We ran r2SCAN+rVV10 on Zn4(C2O4)(PO4)2·2H2O in No. 14 and found that its bulk modulus B0 is 64 GPa. When lanthanum platinum germanide (La2PtGe) in No. 11 is calculated with r2SCAN, the electronic density of states N(EF) with SO coupling is 0.31 per eV per atom. When intermetallic Nb4FeRu5 in No. 12 is calculated with r2SCAN, the ρλ figure of merit along the worst transport axis is 29.6 ×10⁻¹⁶ Ω m² and the spin polarisation of the current is -3 %. When Sr2CuGe2Si in No. 69 is calculated with r2SCAN, the Ge quadrupolar coupling constant CQ (absolute value) is 28.8 MHz, the highest Ge NQR frequency is 4.78 MHz, the principal EFG component Vzz at the Si site is 2.65 ×10²¹ V/m² and the electric field gradient asymmetry η at the silicon nucleus is 0.05.